First-principles data

When LaMgGa in P-62m (at the r2SCAN equilibrium geometry) is calculated with LAK + Boltzmann transport with a constant mean free path (remark: not checked against measurements), the orbital magnetoresistance with the field perpendicular to the current (three-axis average, field × mean free path = 100 T nm) is 3.8 %, the orbital magnetoresistance with the field perpendicular to the current (three-axis average, field × mean free path = 1000 T nm) is 130 %, the three-axis-averaged longitudinal orbital magnetoresistance at Bλ = 100 T·nm is 1.1 % and the three-axis-averaged longitudinal orbital magnetoresistance at Bλ = 1000 T·nm is 15 %.

When LaOs4B4 in P42/n (r2SCAN structure) is calculated with PBEsol + Boltzmann transport with a constant mean free path (remark: not checked against measurements), the orbital magnetoresistance with the field perpendicular to the current (three-axis average, field × mean free path = 100 T nm) is 2.9 %, the orbital magnetoresistance with the field perpendicular to the current (three-axis average, field × mean free path = 1000 T nm) is 65 %, the three-axis-averaged longitudinal orbital magnetoresistance at Bλ = 100 T·nm is 1.3 % and the three-axis-averaged longitudinal orbital magnetoresistance at Bλ = 1000 T·nm is 23 %.

When Pd2Al in Pnma (r2SCAN structure, axes b < a < c) is calculated with r²SCAN + spin-orbit coupling + Boltzmann transport with a constant mean free path (remark: not checked against measurements), the orbital magnetoresistance with the field perpendicular to the current (three-axis average, field × mean free path = 100 T nm) is 2.2 %, the orbital magnetoresistance with the field perpendicular to the current (three-axis average, field × mean free path = 1000 T nm) is 52 %, the three-axis-averaged longitudinal orbital magnetoresistance at Bλ = 100 T·nm is 1.1 % and the three-axis-averaged longitudinal orbital magnetoresistance at Bλ = 1000 T·nm is 22 %.

We ran r²SCAN + spin-orbit coupling + Boltzmann transport with a constant mean free path on Lu3TlC in Pm-3m (r2SCAN structure) (remark: not checked against measurements; its Fermi surface is small, so slight doping could change this greatly) and found that its orbital magnetoresistance with the field perpendicular to the current (three-axis average, field × mean free path = 100 T nm) is 6.7 %, its orbital magnetoresistance with the field perpendicular to the current (three-axis average, field × mean free path = 1000 T nm) is 250 %, its three-axis-averaged longitudinal orbital magnetoresistance at Bλ = 100 T·nm is 2.9 % and its three-axis-averaged longitudinal orbital magnetoresistance at Bλ = 1000 T·nm is 21 %.

When NiAs-type IrSn in P6_3/mmc (at the r2SCAN equilibrium geometry) is calculated with r²SCAN + Boltzmann transport with a constant mean free path (remark: not checked against measurements), the orbital magnetoresistance with the field perpendicular to the current (three-axis average, field × mean free path = 100 T nm) is 1.1 %, the orbital magnetoresistance with the field perpendicular to the current (three-axis average, field × mean free path = 1000 T nm) is 26 %, the three-axis-averaged longitudinal orbital magnetoresistance at Bλ = 100 T·nm is 0.48 % and the three-axis-averaged longitudinal orbital magnetoresistance at Bλ = 1000 T·nm is 10 %.

We ran LAK + Boltzmann transport with a constant mean free path on Hf2In5 in P4/mbm (at the r2SCAN equilibrium geometry) (remark: not checked against measurements) and found that its orbital magnetoresistance with the field perpendicular to the current (three-axis average, field × mean free path = 100 T nm) is 3.6 %, its orbital magnetoresistance with the field perpendicular to the current (three-axis average, field × mean free path = 1000 T nm) is 78 %, its three-axis-averaged longitudinal orbital magnetoresistance at Bλ = 100 T·nm is 2.6 % and its three-axis-averaged longitudinal orbital magnetoresistance at Bλ = 1000 T·nm is 40 %.

We ran HSE06 + Boltzmann transport with a constant mean free path on Ca2Pd3Ge in R-3m (at the r2SCAN equilibrium geometry) (remark: not checked against measurements) and found that its orbital magnetoresistance with the field perpendicular to the current (three-axis average, field × mean free path = 100 T nm) is 2.8 %, its orbital magnetoresistance with the field perpendicular to the current (three-axis average, field × mean free path = 1000 T nm) is 60 %, its three-axis-averaged longitudinal orbital magnetoresistance at Bλ = 100 T·nm is 1.5 % and its three-axis-averaged longitudinal orbital magnetoresistance at Bλ = 1000 T·nm is 26 %.

We ran LAK + Boltzmann transport with a constant mean free path on ScNi2 in Fd-3m (at the r2SCAN equilibrium geometry) (remark: not checked against measurements) and found that its orbital magnetoresistance with the field perpendicular to the current (three-axis average, field × mean free path = 100 T nm) is 1.3 %, its orbital magnetoresistance with the field perpendicular to the current (three-axis average, field × mean free path = 1000 T nm) is 56 %, its three-axis-averaged longitudinal orbital magnetoresistance at Bλ = 100 T·nm is 0.79 % and its three-axis-averaged longitudinal orbital magnetoresistance at Bλ = 1000 T·nm is 20 %.

When Y2Ni12P7 in P-6 (r2SCAN structure) is calculated with r²SCAN + spin-orbit coupling + Boltzmann transport with a constant mean free path (remark: not checked against measurements), the orbital magnetoresistance with the field perpendicular to the current (three-axis average, field × mean free path = 100 T nm) is 2.3 %, the orbital magnetoresistance with the field perpendicular to the current (three-axis average, field × mean free path = 1000 T nm) is 78 %, the three-axis-averaged longitudinal orbital magnetoresistance at Bλ = 100 T·nm is 1.1 % and the three-axis-averaged longitudinal orbital magnetoresistance at Bλ = 1000 T·nm is 23 %.

When TaNi3 in Pmmn (r2SCAN structure, axes a < c < b) is calculated with HSE06 + Boltzmann transport with a constant mean free path (remark: not checked against measurements), the orbital magnetoresistance with the field perpendicular to the current (three-axis average, field × mean free path = 100 T nm) is 0.93 %, the orbital magnetoresistance with the field perpendicular to the current (three-axis average, field × mean free path = 1000 T nm) is 30 %, the three-axis-averaged longitudinal orbital magnetoresistance at Bλ = 100 T·nm is 0.45 % and the three-axis-averaged longitudinal orbital magnetoresistance at Bλ = 1000 T·nm is 9.5 %.

We ran r²SCAN + spin-orbit coupling + Boltzmann transport with a constant mean free path on Pt5AgSi in P4/mmm (at the r2SCAN equilibrium geometry) (remark: not checked against measurements) and found that its orbital magnetoresistance with the field perpendicular to the current (three-axis average, field × mean free path = 100 T nm) is 1.5 %, its orbital magnetoresistance with the field perpendicular to the current (three-axis average, field × mean free path = 1000 T nm) is 42 %, its three-axis-averaged longitudinal orbital magnetoresistance at Bλ = 100 T·nm is 0.51 % and its three-axis-averaged longitudinal orbital magnetoresistance at Bλ = 1000 T·nm is 12 %.

When Li2Pt in P6/mmm (r2SCAN structure) is calculated with r²SCAN + Boltzmann transport with a constant mean free path (remark: not checked against measurements; the lattice has imaginary phonons at 295 K in one or more functionals), the orbital magnetoresistance with the field perpendicular to the current (three-axis average, field × mean free path = 100 T nm) is 0.35 %, the orbital magnetoresistance with the field perpendicular to the current (three-axis average, field × mean free path = 1000 T nm) is 18 %, the three-axis-averaged longitudinal orbital magnetoresistance at Bλ = 100 T·nm is 0.15 % and the three-axis-averaged longitudinal orbital magnetoresistance at Bλ = 1000 T·nm is 7.6 %.

When Pd5CdSe in P4/mmm (at the r2SCAN equilibrium geometry) is calculated with LAK + Boltzmann transport with a constant mean free path (remark: not checked against measurements), the orbital magnetoresistance with the field perpendicular to the current (three-axis average, field × mean free path = 100 T nm) is 1.4 %, the orbital magnetoresistance with the field perpendicular to the current (three-axis average, field × mean free path = 1000 T nm) is 37 %, the three-axis-averaged longitudinal orbital magnetoresistance at Bλ = 100 T·nm is 0.51 % and the three-axis-averaged longitudinal orbital magnetoresistance at Bλ = 1000 T·nm is 13 %.

When LaNiSi in I4_1md (at the r2SCAN equilibrium geometry) is calculated with r²SCAN + Boltzmann transport with a constant mean free path (remark: not checked against measurements), the orbital magnetoresistance with the field perpendicular to the current (three-axis average, field × mean free path = 100 T nm) is 1.2 %, the orbital magnetoresistance with the field perpendicular to the current (three-axis average, field × mean free path = 1000 T nm) is 34 %, the three-axis-averaged longitudinal orbital magnetoresistance at Bλ = 100 T·nm is 0.41 % and the three-axis-averaged longitudinal orbital magnetoresistance at Bλ = 1000 T·nm is 9.1 %.

When ZrRhSn in P-62c (at the r2SCAN equilibrium geometry) is calculated with LAK + Boltzmann transport with a constant mean free path (remark: not checked against measurements), the orbital magnetoresistance with the field perpendicular to the current (three-axis average, field × mean free path = 100 T nm) is 1.1 %, the orbital magnetoresistance with the field perpendicular to the current (three-axis average, field × mean free path = 1000 T nm) is 47 %, the three-axis-averaged longitudinal orbital magnetoresistance at Bλ = 100 T·nm is 0.65 % and the three-axis-averaged longitudinal orbital magnetoresistance at Bλ = 1000 T·nm is 29 %.

When Ca3Pb in Pm-3m (at the r2SCAN equilibrium geometry) is calculated with r²SCAN + Boltzmann transport with a constant mean free path (remark: not checked against measurements; its Fermi surface is small, so slight doping could change this greatly; it has a gap, or nearly one, in some functional, so may be no metal; the lattice has imaginary phonons at 295 K in one or more functionals), the orbital magnetoresistance with the field perpendicular to the current (three-axis average, field × mean free path = 100 T nm) is 9.9 %, the orbital magnetoresistance with the field perpendicular to the current (three-axis average, field × mean free path = 1000 T nm) is 240 %, the three-axis-averaged longitudinal orbital magnetoresistance at Bλ = 100 T·nm is 5.7 % and the three-axis-averaged longitudinal orbital magnetoresistance at Bλ = 1000 T·nm is 30 %.

When ZrGeTe in P4/nmm (at the r2SCAN equilibrium geometry) is calculated with HSE06 + Boltzmann transport with a constant mean free path (remark: not checked against measurements), the orbital magnetoresistance with the field perpendicular to the current (three-axis average, field × mean free path = 100 T nm) is 3.9 %, the orbital magnetoresistance with the field perpendicular to the current (three-axis average, field × mean free path = 1000 T nm) is 130 %, the three-axis-averaged longitudinal orbital magnetoresistance at Bλ = 100 T·nm is 3.0 % and the three-axis-averaged longitudinal orbital magnetoresistance at Bλ = 1000 T·nm is 54 %.

When Hf3Cu4Si2 in P-62m (at the r2SCAN equilibrium geometry) is calculated with LAK + Boltzmann transport with a constant mean free path (remark: not checked against measurements), the orbital magnetoresistance with the field perpendicular to the current (three-axis average, field × mean free path = 100 T nm) is 2.3 %, the orbital magnetoresistance with the field perpendicular to the current (three-axis average, field × mean free path = 1000 T nm) is 56 %, the three-axis-averaged longitudinal orbital magnetoresistance at Bλ = 100 T·nm is 0.76 % and the three-axis-averaged longitudinal orbital magnetoresistance at Bλ = 1000 T·nm is 14 %.

When Rh2Si in Pnma (structure optimized with r2SCAN, axes chosen so that c > a > b) is calculated with PBEsol + Boltzmann transport with a constant mean free path (remark: not checked against measurements), the orbital magnetoresistance with the field perpendicular to the current (three-axis average, field × mean free path = 100 T nm) is 3.0 %, the orbital magnetoresistance with the field perpendicular to the current (three-axis average, field × mean free path = 1000 T nm) is 68 %, the three-axis-averaged longitudinal orbital magnetoresistance at Bλ = 100 T·nm is 1.3 % and the three-axis-averaged longitudinal orbital magnetoresistance at Bλ = 1000 T·nm is 23 %.

When tr6-CaGe2 (at the r2SCAN equilibrium geometry) is calculated with r²SCAN + spin-orbit coupling + Boltzmann transport with a constant mean free path (remark: not checked against measurements), the orbital magnetoresistance with the field perpendicular to the current (three-axis average, field × mean free path = 100 T nm) is 2.5 %, the orbital magnetoresistance with the field perpendicular to the current (three-axis average, field × mean free path = 1000 T nm) is 110 %, the three-axis-averaged longitudinal orbital magnetoresistance at Bλ = 100 T·nm is 0.82 % and the three-axis-averaged longitudinal orbital magnetoresistance at Bλ = 1000 T·nm is 19 %.

We ran LAK + Boltzmann transport with a constant mean free path on AuCu3-type YSn3 (at the r2SCAN equilibrium geometry) (remark: not checked against measurements) and found that its orbital magnetoresistance with the field perpendicular to the current (three-axis average, field × mean free path = 100 T nm) is 2.4 %, its orbital magnetoresistance with the field perpendicular to the current (three-axis average, field × mean free path = 1000 T nm) is 52 %, its three-axis-averaged longitudinal orbital magnetoresistance at Bλ = 100 T·nm is 1.8 % and its three-axis-averaged longitudinal orbital magnetoresistance at Bλ = 1000 T·nm is 24 %.

When HfNiGa in P-62m (at the r2SCAN equilibrium geometry) is calculated with PBEsol + Boltzmann transport with a constant mean free path (remark: not checked against measurements), the orbital magnetoresistance with the field perpendicular to the current (three-axis average, field × mean free path = 100 T nm) is 0.84 %, the orbital magnetoresistance with the field perpendicular to the current (three-axis average, field × mean free path = 1000 T nm) is 42 %, the three-axis-averaged longitudinal orbital magnetoresistance at Bλ = 100 T·nm is 0.42 % and the three-axis-averaged longitudinal orbital magnetoresistance at Bλ = 1000 T·nm is 21 %.

We ran LAK + Boltzmann transport with a constant mean free path on LaNiGa in P2_1/c (r2SCAN-relaxed structure, a < b < c) (remark: not checked against measurements) and found that its orbital magnetoresistance with the field perpendicular to the current (three-axis average, field × mean free path = 100 T nm) is 2.7 %, its orbital magnetoresistance with the field perpendicular to the current (three-axis average, field × mean free path = 1000 T nm) is 74 %, its three-axis-averaged longitudinal orbital magnetoresistance at Bλ = 100 T·nm is 1.2 % and its three-axis-averaged longitudinal orbital magnetoresistance at Bλ = 1000 T·nm is 20 %.

When C15 YIr2 (at the r2SCAN equilibrium geometry) is calculated with PBEsol + Boltzmann transport with a constant mean free path (remark: not checked against measurements), the orbital magnetoresistance with the field perpendicular to the current (three-axis average, field × mean free path = 100 T nm) is 4.8 %, the orbital magnetoresistance with the field perpendicular to the current (three-axis average, field × mean free path = 1000 T nm) is 94 %, the three-axis-averaged longitudinal orbital magnetoresistance at Bλ = 100 T·nm is 1.3 % and the three-axis-averaged longitudinal orbital magnetoresistance at Bλ = 1000 T·nm is 17 %.